DFT results

1. wurtzite CoO (P63mc): HSE06, on the structure from r2SCAN+U, of the electrons alone, at long wavelengths refractive index in HSE06 2.069, birefringence in HSE06 0.018; vs measured: CoO (Fm-3m): refractive index = 2.3 (at 589 nm)
2. CaNdAlO4 (I4mm): r2SCAN+rVV10 (remark: 4f moments left out) net moment 0.00 μB/atom
3. LiMn3Br8 (R-3m, #166): r2SCAN+rVV10 largest atomic moment 4.31 μB, magnetisation 0.53 T, size of the spin polarisation at Fermi level 100 %, lead of parallel spins over the best other order 7 meV per magnetic atom
4. BaMg3TiN4 (Cm, #8): r2SCANh, of the electrons alone, at long wavelengths birefringence 0.070, refractive index 2.358
5. Pr2MnZrO6 (P21/c): r2SCAN+U density 6.40 g/cm³, energy above competing phases -2 meV/atom
6. AgBe2GaTe4 (I-42m, #121): HSE06+D3 theoretical least direct gap 2.63 eV, density 5.86 g/cm³, energy above competing phases 42 meV/atom
7. YSc2Te (Cmcm, #63): r2SCAN+rVV10 density 5.02 g/cm³, energy above competing phases 39 meV/atom, cohesive energy 4.57 eV/atom, states at Fermi level 0.77 per eV per atom
8. Pb2La4Cl3 (P-3m1, #164): GGA-PBEsol logarithmic mean energy of the phonons that couple, with spin-orbit coupling 9.8 meV, London penetration depth without defects, with spin-orbit coupling 139 nm, coherence length without defects, with spin-orbit coupling 1032 nm, product of λ and the phonons' mean square energy, with spin-orbit coupling 62 meV²
9. ZnIn2GeN4 (I-42m, #121): strained cells' stresses (r2SCAN+rVV10) longitudinal modulus, as AMSET was given it 257 GPa
10. Y6CN2 (C2/m, #12), (131) face: r2SCAN meta-GGA work function 2.52 eV
11. AgAl3As2Te2 (Cm, #8): HSE06 hybrid DFT theoretical least direct gap 0.87 eV, theoretical band gap with spin-orbit coupling 0.79 eV
12. Dy4GaS2 (Cmcm): r2SCAN meta-GGA density 7.82 g/cm³, energy above competing phases 5 meV/atom, states at Fermi level 0.58 per eV per atom
13. CaVF5 (C2/c, #15): r2SCAN meta-GGA bulk modulus 81 GPa
14. SnV2O6 (P42/mnm, #136), temperature: 300, grain: 20: r2SCAN meta-GGA share of the heat-carrying phonons' scattering that is by four-phonon collisions at 300 K by the Boltzmann equation in r2SCAN 9.5 %, free path beyond which half of the heat is carried at 300 K by the Boltzmann equation in r2SCAN 12.7 nm
15. YNiGe2 (Cmcm, #63): r2SCAN+rVV10 mean ε2 of the transitions between bands from 800 to 2500 nm 26.9, mean absorption of a small sphere in water from 700 to 1350 nm 6.8 μm² per μm³, mean absorption of a small sphere in water from 400 to 700 nm 15.5 μm² per μm³
16. AgGa5Se4S4 (P-42m, #111), start: r²SCAN: G₀W₀@r2SCAN least direct gap by G0W0 from r2SCAN 2.19 eV, excess of the least direct gap over the band gap by G0W0 from r2SCAN 0.34 eV
17. Al4GeO8 (C2/m, #12): r2SCAN meta-GGA Debye mean of the sound speeds 5.75 km/s, highest sound speed in any direction 10.61 km/s, lowest sound speed in any direction 4.40 km/s, acoustic impedance of a polycrystal 36.5 MRayl, least lattice thermal conductivity at 300 K by Cahill's model 1.61 W/(m K)
18. Ba2Mg3H10 (C2/m, #12): r2SCAN with independent particles and HSE06's gap, at long wavelengths long-wave birefringence by independent particles 0.015, long-wave refractive index by independent particles 1.96
19. Pd20Te7 (R-3): r2SCAN meta-GGA shear modulus 23 GPa, Young's modulus 66 GPa
20. CIF3 (Cmce), (100) surface: r2SCAN+rVV10 surface energy 0.08 J/m2
21. Cs2CuNbTe4 (Fddd): r2SCAN+rVV10 energy of formation -0.82 eV/atom
22. fcc rhodium metal, (331) face: r2SCAN meta-GGA surface energy 2.60 J/m2
23. MgCdTeSe (R3m, #160): AMSET without the carriers' screening of phonons (r2SCAN's bands fitted to HSE06's, with spin-orbit coupling) mobility of holes at 600 K by AMSET 25 cm²/(V s), peak power factor with holes at 600 K by AMSET 5.8 μW/(cm K²), Seebeck coefficient with 10¹⁹ holes per cm³ at 600 K by AMSET 326 μV/K, peak figure of merit with holes at 600 K for an assumed lattice 0.29, mobility of holes at 600 K by AMSET along the second-best axis 37 cm²/(V s), rate at which polar phonons scatter holes in the pure crystal at 600 K 149.7 per ps
24. Mn5O8 (C2/m, #12): r2SCAN+rVV10 (remark: without scattering by spins) lattice thermal conductivity along a at 300 K by the Boltzmann equation in r2SCAN 10.35 W/(m K), lattice thermal conductivity along b at 300 K by the Boltzmann equation in r2SCAN 14.64 W/(m K), lattice thermal conductivity along c at 300 K by the Boltzmann equation in r2SCAN 15.39 W/(m K), mean lattice thermal conductivity with one isotope of each element at 300 K by the Boltzmann equation in r2SCAN 13.09 W/(m K), lattice thermal conductivity in its best direction at 300 K by the Boltzmann equation in r2SCAN 15.47 W/(m K)
25. InSbS4 (P2/m): r2SCAN's bands fitted to HSE06's (with spin-orbit coupling) band gap of the bands used, in HSE06 with spin-orbit coupling 1.13 eV
26. Al2Hf5N3 (R-3m, #166): Meep, on r2SCAN wire-grid extinction ratio at 365 nm 26.4 dB, wire-grid transmittance at 365 nm 66 %
27. Gd3CuO6 (Cmmm, #65): HSE06, on the structure from r2SCAN+U, of the electrons alone, at long wavelengths birefringence 0.293, refractive index 2.149
28. AcSiSe3 (P21/c, #14): r2SCAN+D4 shear modulus 21 GPa, Young's modulus 54 GPa
29. YMg12 (I4/mmm, #139): r2SCAN meta-GGA volume 23.6 Å³/atom
30. LaNdTe3 (Pnma, #62): HSE06 hybrid DFT (remark: 4f levels left out) theoretical least direct gap 0.62 eV
31. Li2TaN2F (P-3m1), (01-13) surface: r2SCAN+rVV10 surface energy 1.07 J/m2
32. Ca4PtO6 (R-3c, #167), (11-20) face: r2SCAN meta-GGA surface energy 0.99 J/m2